Computed values

DD-PBE0 on HSE06 geometries predicts that the (Cl_{O}–Ga_{Zr}) defect complex in baddeleyite (zirconium oxide) (charge +1, spin 1/2, on the O site with 3 Zr at a mean 2.09 Å, about C1 symmetry, nucleus: Zr with 7 O at 2.05 to 2.30 Å, 2.05 Å from the atom with the most spin) (remark: this charge is never the stable one; the isotropic part is numerically unsure by about 3 MHz; the isotropic part lacks core polarization) has an a_iso(⁹¹Zr) of 12.1 MHz. RPBE//r2SCAN+rVV10 gives the etch step (*N)SiF3 + COF2(g) → *N(COF) + SiF4(g) (COF2 breaking the last Si-N back bond; once the site has reacted with 2 HF; the site also has a dative bond) on β-Si₃N₄(0001) with NH₂ and NH coverages of 6.0 and 6.0 nm⁻² (1.50 nm² surface cell) (remark: r2SCAN+rVV10 missed its lab check on barriers; a higher saddle may lie on the way; a lower path may exist; other bonds change too; the by-product is still bonded; the reference surface relaxed to a lower form; the saddle covers only a later part of the step; the saddle covers only part of the step) a reverse barrier from the adsorbed products of 3.32 eV. rev-vdW-DF2 gives the reaction Al(CH3)2Cl* → Al(CH3)Cl* + CH3* on Al-terminated Al3Ti(110) precovered with 6.4 I per nm² (1.4 nm² cell) (remark: the layer has a lower arrangement that the search missed; the barrier may be too high, as the path starts above the reactants' lowest state; the surface itself rearranges; counts from the reactant's rearranged layer; the top may be too high, as its layer is in a higher form than the reactant's; DFT didn't follow the whole path) a d(Al–C) at the transition state for the bond being cleaved of 2.00 Å, a magnitude of the TS imaginary frequency with the slab atoms held fixed of 5 1/cm, a q_Bader(ads) at the TS of -0.54 e and a zero-point energy correction to the forward activation energy of 0.01 eV. transition-state theory on r2SCAN+rVV10 predicts that the reaction SiH3* + H* → SiH4(g) (recombinative desorption) at an adatom and the nearest rest atom (N-SiH3 and In-H) on otherwise H-covered InN(0001)-(2×2) N-adatom surface (1.30 nm² surface cell) (remark: this method missed its lab check on barriers; the products lie above the transition state; the reference surface relaxed to a lower form) has a base-10 logarithm of the barrier-crossing rate constant in s⁻¹ at 400 °C of -8.0, a base-10 logarithm of the barrier-crossing rate constant in s⁻¹ at 550 °C of -4.2 and a base-10 logarithm of the barrier-crossing rate constant in s⁻¹ at 700 °C of -1.5. GGA-PBEsol gives the band of the Si-H stretch of SiH bonded to three Si (one mode per cell) at the reacting site after the step AsH3(g) → AsH2* + H* (at an adatom and the nearest rest atom (bare Si and bare Si)) on clean Si(111)-2 × 2 bearing adatoms (cell area 1.5 nm²) (remark: the product may have lower forms) an average length of the stretching bonds of 1.508 Å. r2SCAN+rVV10 gives the reaction Si-O + H2 → Si-H + H-O of one molecule with one Si-O bond in densified SiO₂ glass (site selected as typical, Si–O distance 1.62 Å, first shell of 4 O for the attacked Si and 2 Si for the leaving O, Si–O–Si = 137°) (remark: this method missed its lab check on reaction energies; the glass is a bond-switching model) a reaction free energy (25 °C, 1 bar of each gas) of 2.60 eV, a reaction free energy (400 °C, 1 bar of each gas) of 3.05 eV and a reaction free energy (900 °C, 1 bar of each gas) of 3.66 eV. r2SCAN+rVV10//rev-vdW-DF2 predicts that (CH₃)₃CNH₂* dissociation to CH₃C(CH₂)(CH₃)NH₂* + H* on CH₃/Ru(0001) with 5.9 CH₃ species/nm² (surface cell area 1.02 nm²) (remark: the same calculation in rev-vdW-DF2 missed its lab check on clean surfaces' barriers; any barrier to entering the layer is left out) has a saddle-point energy with respect to the gaseous reactant of -0.12 eV. HSE06 predicts that the (Mg_{Hf}–Si_{Hf}) defect complex in baddeleyite-type hafnium dioxide (defect charge -1, electron spin 1/2, point symmetry ~C1) (remark: this charge is never the stable one) has a combined contribution of all hafnium atoms to the net spin magnetisation of -0.02 electrons, a combined contribution of all magnesium atoms to the net spin magnetisation of 0.00 electrons, a combined contribution of all oxygen atoms to the net spin magnetisation of 1.02 electrons and a combined contribution of all silicon atoms to the net spin magnetisation of 0.00 electrons. HSE06-D3(BJ)//r2SCAN+rVV10 gives the etch step NF3(g) → F (on 1 Al) + NF2 (on 1 O), with the surface's O-Al and O-Al formed (NF3 breaking its N-F bond) on clean α-Al₂O₃(0001) surface (1.37 nm² surface cell) (remark: not checked against measurements; a lower path may exist) an activation barrier relative to the adsorbed state of 0.45 eV, a transition-state energy vs. reactants at infinite separation of -0.11 eV, a reverse barrier of 1.74 eV and a largest cumulative energy rise between any state and a later one on the reaction pathway of 0.45 eV. optB88-vdW//rev-vdW-DF2 gives adsorbed CHOH on the iridium (211) surface already bearing 1.6 methylcyclopentadienyl groups per square nanometer (surface cell area 1.82 nm²) (remark: the same calculation in rev-vdW-DF2 missed its lab check on clean surfaces) a formation energy referenced to gas-phase CH₄, H₂O and H₂ of 0.44 eV. HISS predicts that an O dangling bond (backed by one Ge) with added H near the interface of GeO2 on Ge(001) (5.0 Å from interface 2 on the amorphous GeO₂ side) (remark: one site in one model; a lower structure may be missing; not checked against measurements) has a passivation energy E_pass vs. molecular H₂ (E_F = E_v + E_g/2 of Ge, exothermic if negative) of -2.94 eV. DD-RSH-CAM predicts that P_{Te} in α-bismuth(III) telluride (occupying the 6c position, with site-to-neighbor distances to 3 Bi and 2 Te averaging 3.36 Å) (remark: this method missed its lab check) has a q_max (stable charge states) of 0.00 e and a lowest stable charge state of -1 e. rev-vdW-DF2 gives an ordered monolayer of the thiol C11H22S (R-SH → RS* + ½ H2, R = undec-10-enyl) on bare Cu(100) (5.26 molecules per nm², 2 per cell) (remark: not checked against measurements) a bare-surface work function Φ_0 of 4.82 eV. transition-state theory with Eckart tunneling on ωB97M-V//ωB97X-D3(BJ) predicts that the homogeneous gas-phase protolytic reaction between GeCl₂(NH₂)₂ and NH₃ producing GeCl(NH₂)₃ and HCl (remark: this method missed its lab check on rates) has a log10 of the per-collision reaction probability at 100 °C in the high-pressure limit of -8.5, a log10 of the per-collision reaction probability at 200 °C in the high-pressure limit of -7.7, a log10 of the per-collision reaction probability at 300 °C in the high-pressure limit of -7.2 and a log10 of the per-collision reaction probability at 400 °C in the high-pressure limit of -6.8. harmonic transition-state theory on r2SCAN+rVV10//rev-vdW-DF2 predicts that the reaction HCHO* → HCO* + H* on Rh(111) precovered with 1.9 acac per nm² (1.57 nm² cell, acac: acetylacetonate) (remark: the same calculation in rev-vdW-DF2 missed its lab check on clean surfaces' barriers; the slab's lower magnetic state isn't used) has a log10(k_1/s⁻¹), forward step, T = 200 °C of 13.0, a log10(k_1/s⁻¹), forward step, T = 300 °C of 13.1, a log10(k_1/s⁻¹), forward step, T = 400 °C of 13.1 and a log10 of the reverse rate coefficient in s⁻¹ per surface site at 300 °C, for unit coverages of the reacting species of 8.1. HISS gives the (Sn_{Ga}–Hᵢ) defect complex in gallium(III) nitride (spin magnetic moments of 1 and 0 μB in charge states +1 and 0, respectively, metastable in charge state +1) (remark: one charge is never the lowest (negative U); such barriers missed their lab check, and real ones can be far lower) a classical electron trapping barrier from configuration-coordinate potential energy curves, defect charge +1 before capture of 0.28 eV, a Marcus activation energy for electron capture by the defect in charge state +1 of 0.49 eV, a classical hole capture barrier at charge 0 from the configuration coordinate diagram of 0.15 eV and a Marcus activation energy for hole capture by the defect in charge state 0 of 0.03 eV. HSE06 gives interstitial chlorine (Clᵢ) diffusion in indium(III) phosphide (path: the lowest for long-range travel, charge -1) (remark: the same calculation in r2SCAN missed its lab check) a migration volume (positive if pressure raises the barrier) of 3.2 Å^3, a minimum ∂E_m/∂ε_biax over orientations, (001) plane, tensile strain positive of -31 meV/%, a rate of change of the diffusion barrier with equibiaxial tensile strain in the (001) plane, highest value over orientations of -4 meV/%, a lowest (signed) strain coefficient of the migration energy among orientations, under uniaxial tension along [110] of -41 meV/% and a maximum strain derivative of the migration barrier over orientations, uniaxial stress along [110] (tensile strain positive) of 31 meV/%. PBE0-D3(BJ) on r2SCAN+rVV10 geometries predicts that the reaction Nb-O + H2S → Nb-SH + H-O of one molecule with one Nb-O bond in amorphous Nb2O5 (at one 1.83 Å bond picked for a low product, with the attacked Nb bonded to 5 O, and the leaving O to 2 Nb at an angle of 109° to the bond) (remark: the same calculation in r2SCAN+rVV10 missed its lab check on reaction energies; a learned potential made the glass; other bonds change too; the search is unsure in glasses with a metal; the attacked bond doesn't fully break) has an energy of reaction from the separated gas molecule and glass, negative when energetically favored of -0.68 eV. DD-PBE0 on HSE06 geometries gives the (F_{O}–F_{O}) defect complex in hafnon (hafnium orthosilicate) (charge +1, spin 1/2, about C2 symmetry, nucleus: O with 1 Si at 1.63 Å and 2 Hf at 2.12 to 2.26 Å, 3.49 Å from the atom with the most spin, mean of 2 alike) (remark: this charge is never the stable one) a ¹⁷O isotropic hyperfine coupling constant of -1.36 MHz, a ¹⁷O anisotropic HFCC A_aniso (A∥ = A_iso + 2A_aniso) of -0.56 MHz, a C_Q(¹⁷O) of -2.87 MHz and an integrated spin magnetization in the atom's Voronoi volume of 0.003 electrons. r²SCAN gives an O atom (bonded to 3 In and 1 Ga; 3.38 Å from the defect) at an O vacancy holding one H (charge -1; as H on metal; the missing O was bonded to 1 In, 1 Ga and 1 Zn; nearest metals Zn at 1.5 Å, Ga at 1.8 Å, In at 2.0 Å, Ga at 2.7 Å and Zn at 3.5 Å) in non-crystalline In–Ga–Zn oxide with [In]:[Ga]:[Zn] = 2:1:1 (remark: not checked against measurements; a learned potential made the glass; the structure isn't a minimum in HSE06; it may ionize in a larger cell; metals trap two of the electrons, and in HSE06 such forms are almost never as stable as charge +1; without the cell's charged background, about 0.2 eV higher per unit of positive charge; with the core hole its sign may differ) an initial-state chemical shift of the O 1s binding energy from its mean in the defect-free film of 0.23 eV and an O 1s binding energy shift in the initial-state approximation, relative to the same atom without the defect of 0.00 eV. DD-PBE0 on HSE06 geometries predicts that C on O's site next to W on Hf's site in HfZrO4 (Pc) (polar orthorhombic phase, Hf and Zr in alternate (001) planes, charge -1, spin 1/2, on the O site with 1 Hf and 2 Zr at a mean 2.11 Å, about C1 symmetry, nucleus: Zr with 6 O at 2.10 to 2.28 Å and 1 C at 2.15 Å, 3.53 Å from the atom with the most spin) (remark: hardly checked against measurements for such a metal; the isotropic part lacks core polarization) has a Zr-91 spin-dipolar hyperfine constant A_dip (A∥ = A_iso + 2A_dip) of 0.90 MHz. r2SCAN+rVV10 predicts that the reaction N-H* + Hf(NMe2)4 → N-Hf(NMe2)3* + HNMe2 (first ligand exchange) on TaN(0001) (θ phase), NH-terminated with every next-layer N site filled by NH (0.89 nm² surface cell) (remark: this method missed its lab check on barriers; a higher saddle may lie on the way; crowded by its periodic images; its electronic state is in doubt) has an activation barrier relative to the adsorbed state of 0.57 eV, a saddle-point energy relative to the separated reactants of -0.46 eV and a reverse barrier from the adsorbed products of 0.60 eV. TASK on r2SCAN+rVV10 geometries gives V-substituted 2H-MoTe₂ (P63/mmc, 4.17% of Mo replaced, N_V = 5.4×10²⁰ cm⁻³) (layered bulk crystal, periodic neutral dopants, pristine r2SCAN+rVV10 cell, no SOC) (remark: not checked against measurements; the mass is rough, as the band is strongly mixed) a ratio of doped to pristine band group velocity at the Fermi level, with supercell folding corrected for of 0.79. transition-state theory on r2SCAN+rVV10 predicts that one triplet O2 molecule in amorphous SiOCN (hydrogen content 11 at.%, cell composition Si₄₀O₄₀N₁₈C₁₀H₁₄) (at one cell's bottleneck, in a ring of 12 Si, 5 C, 4 N and 3 O atoms, centred 1.34 Å from the nearest atom of the undisturbed glass, closest contact O to H 2.14 Å) (remark: not checked against measurements; the glass is a bond-switching model; the search can miss sites where the gas takes an electron or reacts; the barrier is only a lower bound for its path; uncertain by an order of magnitude or more; a real film may be far more permeable) has a log10(P in mol/m/s/Pa) for the given cell, dilute-gas regime, 25 °C of -23.5, a log10(P in mol/m/s/Pa) for the given cell, dilute-gas regime, 200 °C of -20.3 and a log10(P in mol/m/s/Pa) for the given cell, dilute-gas regime, 400 °C of -18.6. HSE06 on r2SCAN geometries predicts that an In atom (bonded to 6 O at 2.08 to 2.40 Å) in non-crystalline In–Ga–Zn oxide with [In]:[Ga]:[Zn] = 3:2:1 (quenched sample no. 7, free of defects) (remark: such values missed their lab check, which had only other elements; a learned potential made the glass) has an indium-115 quadrupolar coupling C_Q of -245 MHz. r²SCAN gives interfacial Ga in the coincidence cell of Cu(111) on Ta-terminated trigonal Ta₂N(0001) (interfacial solute density of one atom per 0.72 nm², 13:9 surface cells in coincidence at 13.9°, Ta₂N side strained by -1.2% and -1.2%) (remark: not checked against measurements; an idealized interface, with no sites tried inside the Ta2N) a min E_seg vs. substitutional solute in bulk Cu (E_seg < 0: segregation favored) of -0.16 eV. GGA-PBEsol gives randomly distributed substitutional Ru on Zr sites in zirconium mononitride (Fm-3m, No. 225) (12.0 defects per 100 lattice sites, i.e. 24% of the Zr sublattice) a DOS at E_F of 0.27 states/(eV atom). rev-vdW-DF2 predicts that an ordered monolayer of the sulfonic acid C12H26O3S (R-SO3H → RSO3* + H*, R = dodecyl, H* on a surface anion) on clean rutile SnO₂ (110) surface (3.11 × 10¹⁴ molecules/cm², 2 per cell) (remark: not checked against measurements; sensitive to the slab's thickness) has a per-molecule reaction energy ΔE_r (from the uncoated surface and gaseous reactant, ΔE_r < 0 favorable) of -3.55 eV and a reaction energy per unit area relative to the uncoated surface and gas-phase molecules (negative = favorable) of -11.0 eV/nm². LDA gives a bilayer of MoSiGeN4 (N-Ge-N-Mo-N-Si-N from the bottom) on MoSi2N4 sliding from AbBcBbA BcCaCcB to AbBcBbA CaAbAaC stacking (site letters run upward, cations lowercase and anions uppercase, layers constrained to equal in-plane lattice constants) (remark: not checked against measurements; the LDA lacks long-range dispersion) an interlayer binding energy (in AbBcBbA BcCaCcB stacking) of 9.63 meV/Å². ωB97X-D3(BJ) gives the SiH₃I + BH₃ → SiH₄ + BH₂I ligand-exchange transition state in the gas phase (on the singlet potential energy surface) a r_Si–I (breaking bond) of 2.66 Å, a Si-I Mayer bond order (breaking bond) of 0.68, a r_B–H (breaking bond) of 1.24 Å, a B-H Mayer bond order (breaking bond) of 0.64, a bond-forming Si···H distance of 1.85 Å and a Mayer bond order (MBO) of the Si–H bond being formed of 0.30. r²SCAN gives boron monoarsenide (F-43m, No. 216) (under uniaxial strain perpendicular to (111), in-plane lattice parameters fixed) an in-plane normal stress σ_[1-10] at σ_max (+ for tension) of 2.18 GPa, an in-plane normal stress perpendicular to [1-10] at maximum stress (tension positive) of 2.18 GPa, a smallest boron–arsenic separation at maximum stress between atoms that were neighbours at zero strain of 2.09 Å and a maximum B–As bond length at peak stress (bonds as defined in the unstrained crystal) of 2.43 Å. DD-PBE0 on HSE06 geometries gives the (Be_{Si}–Ti_{Si}) defect complex in 4H-carborundum (4H polytype, charge -1, spin 1/2, on the hexagonal site of Si and the quasi-cubic site of Si, about C1 symmetry, nucleus: Si with 4 C at 1.86 to 1.90 Å, 1.86 Å from the atom with the most spin, the highest in isotropic coupling's size of 3 such) an integrated spin magnetization in the atom's Voronoi volume of 0.006 electrons.